When the complex formed by a C interstitial and C on a lattice site in c-silicon (charge 0, spin 1, about D2d symmetry, nucleus: Si with 4 Si at 2.35 to 2.36 Å, 9.24 Å from the atom with the most spin, mean of 8 alike) is calculated with DD-PBE0 on HSE06 geometries (remark: the isotropic part lacks core polarization), the ²⁹Si Fermi contact term is -3.74 MHz and the anisotropic part b of the silicon-29 hyperfine interaction (where A∥ = a + 2b) is -0.10 MHz.